DFT results

When SrPbHf2S2O4 [Cm, No. 8] is calculated with DFT (LDA) (remark: doubtful: it includes the strain energy of another functional's geometry), the enthalpy of mixing ΔH_mix from the Imm2 end members SrPbHf2O6 and SrPbHf2S6 is 37.29 meV per atom.